Simulation summary

Crystal; Symmetry; Theory; Result
trigonal NaAgSnCl₆; P3̄1c; r²SCAN+rVV10; "4d orbital population per Ag atom (occupied states) 9.9; occupied Ag 4d band centre relative to the VBM -1.50 eV; 5s orbital population per Sn atom (occupied states) 1.1; occupied Sn 5s band centre relative to the VBM -8.43 eV; 5p orbital population per Sn atom (occupied states) 1.8; 3p orbital population per Cl atom (occupied states) 5.5"
monoclinic AcRe₂O₈Br; C2/m; r²SCAN; "6d orbital population per Ac atom (occupied states) 1.0; occupied Ac 6d band centre relative to the VBM -3.29 eV; 5f orbital population per Ac atom (occupied states) 0.4; occupied Ac 5f band centre relative to the VBM -2.59 eV; 5d orbital population per Re atom (occupied states) 3.8; occupied Re 5d band centre relative to the VBM -5.22 eV"
YSc2Ir9; R-3m; r²SCAN; "4d orbital population per Y atom (occupied states) 2.1; centre of gravity of the occupied Y 4d states with respect to the Fermi energy -3.03 eV; 3d orbital population per Sc atom (occupied states) 1.8; centre of gravity of the occupied Sc 3d states with respect to the Fermi energy -2.45 eV; 5d orbital population per Ir atom (occupied states) 7.9; centre of gravity of the occupied Ir 5d states with respect to the Fermi energy -3.31 eV"
monoclinic CuAgGa; C2/m; r²SCAN; "4p orbital population per Ga atom (occupied states) 2.6; centre of gravity of the occupied Ga 4p states with respect to the Fermi energy -3.76 eV"